Computed values

* Ti6C2O (P42/mnm, No. 136), (001)-oriented surface, 18.3 Å film: r2SCAN mean distance to the nearest neighbour 2.065 Å, distance between the film's outermost nuclei 16.90 Å, shortest distance between two atoms 1.935 Å
* ZrCaP (P4/nmm, No. 129), (100)-oriented surface, 10.3 Å film: r2SCAN mean distance to the nearest neighbour 2.831 Å, distance between the film's outermost nuclei 8.509 Å, shortest distance between two atoms 2.658 Å
* MnVZr2Ge2 (P-4m2, No. 115), (001)-oriented surface, 21.2 Å film: PBEsol (remark: doubtful) mean distance to the nearest neighbour 2.590 Å, distance between the film's outermost nuclei 18.72 Å, shortest distance between two atoms 2.525 Å
* Te (Pm-3m), (111) surface, 9.1 Å film: r2SCAN mean distance to the nearest neighbour 3.054 Å, distance between the film's outermost nuclei 6.739 Å, shortest distance between two atoms 3.021 Å
* Ni3GeSi2 (P21/m), (100) surface, 11.4 Å film: r2SCAN mean distance to the nearest neighbour 2.331 Å, distance between the film's outermost nuclei 10.17 Å, shortest distance between two atoms 2.250 Å
* ZnBaO2 (Pna21, No. 33), (100)-oriented surface, 15.8 Å film: HSE06 mean distance to the nearest neighbour 2.066 Å, distance between the film's outermost nuclei 15.65 Å, shortest distance between two atoms 1.866 Å
* AlNiRuMg (F-43m, No. 216), (110)-oriented surface, 16.8 Å film: r2SCAN mean distance to the nearest neighbour 2.538 Å, distance between the film's outermost nuclei 15.36 Å, shortest distance between two atoms 2.462 Å
* ordered MgS0.5Te0.5 (R3m, No. 160), (11-20)-oriented surface, 8.5 Å film: HSE06 mean distance to the nearest neighbour 2.484 Å, distance between the film's outermost nuclei 7.362 Å, shortest distance between two atoms 2.366 Å
* UNi2In (Fm-3m), (110) surface, 4.5 Å film: PBEsol mean distance to the nearest neighbour 2.547 Å, distance between the film's outermost nuclei 2.397 Å, shortest distance between two atoms 2.499 Å
* Hf4In2BN (P-3m1), (10-10) surface, 8.6 Å film: r2SCAN mean distance to the nearest neighbour 2.446 Å, distance between the film's outermost nuclei 7.806 Å, shortest distance between two atoms 2.184 Å
* CoHf2Ge2 (P4/mbm, No. 127), (100)-oriented surface, 9.3 Å film: r2SCAN mean distance to the nearest neighbour 2.509 Å, distance between the film's outermost nuclei 8.638 Å, shortest distance between two atoms 2.332 Å
* BiNi2LaAs (P4/nmm, No. 129), (100)-oriented surface, 6.6 Å film: r2SCAN mean distance to the nearest neighbour 2.559 Å, distance between the film's outermost nuclei 4.896 Å, shortest distance between two atoms 2.266 Å
* La3In2Ga (P-3m1), (10-10) surface, 9.4 Å film: r2SCAN mean distance to the nearest neighbour 3.201 Å, distance between the film's outermost nuclei 7.516 Å, shortest distance between two atoms 3.119 Å
* HfZrAsP (P-3m1), (11-20) surface, 3.7 Å film: r2SCAN mean distance to the nearest neighbour 2.547 Å, distance between the film's outermost nuclei 2.703 Å, shortest distance between two atoms 2.514 Å
* Ga5P2As2Sb (C2, No. 5), (100)-oriented surface, 4.5 Å film: PBEsol mean distance to the nearest neighbour 2.485 Å, distance between the film's outermost nuclei 3.736 Å, shortest distance between two atoms 2.335 Å
* CaBiO2I (Cmcm), (110) surface, 10.5 Å film: HSE06 mean distance to the nearest neighbour 2.400 Å, distance between the film's outermost nuclei 9.476 Å, shortest distance between two atoms 2.137 Å